At the ωB97X-D3(BJ) level, an intermediate minimum on the potential energy surface for the gas-phase ligand exchange MoO₂Cl₂ + AlH₃ → MoH(O)₂Cl + AlH₂Cl (singlet, both breaking and forming bonds present) shows a Al-Cl distance (bond that the reaction forms) of 2.24 Å and a Al-Cl Mayer bond order (bond that the reaction forms) of 0.68. According to r2SCAN+rVV10//rev-vdW-DF2, the reaction 12 TiAl(s) + AlH(CH3)2(g) → 13/2 TiAl2(s) + 7/2 TiH2(s) + 2 TiC(s) (remark: this method missed its lab check, putting depositions too far uphill) has an electronic reaction energy of -8.19 eV, a reaction free energy with each gas at 1 bar (200 °C) of -6.82 eV, a reaction free energy with each gas at 1 bar (300 °C) of -6.47 eV and a reaction free energy with each gas at 1 bar (400 °C) of -6.13 eV. At the PBEsol (partly with r2SCAN force constants) + T-matrix and Boltzmann transport level, a chromium-for-beryllium substitution (CrBe) in wurtzite BeO (q = -1, 5 unpaired e⁻, directional avg., excl. free-carrier scattering) (remark: the same calculation in r2SCAN missed its lab check on dopants that give free carriers; the defect's scattering is probably a little low; leaves out scattering by the defect's spin or reorientation) shows a threshold defect concentration (lowering the lattice thermal conductivity at 300 K by 10%) of 5.3e+18 cm⁻³ and a threshold defect concentration (lowering the lattice thermal conductivity at 300 K by 50%) of 6.7e+19 cm⁻³. At the HISS + transition-state theory with r2SCAN prefactors level, V_O in amorphous In-Ga-O (In:Ga = 1:5 at. ratio) (realization no. 7 of the 180-atom cell) (remark: a learned potential made the glass; not checked against measurements) shows a log10 of the defect's diffusivity in cm²/s (charge +2, at 100 °C) of -18.3, a log10 of the defect's diffusivity in cm²/s (charge +2, at 200 °C) of -14.9, a log10 of the defect's diffusivity in cm²/s (charge +2, at 300 °C) of -12.8 and a log10 of the defect's diffusivity in cm²/s (charge +2, at 400 °C) of -11.4.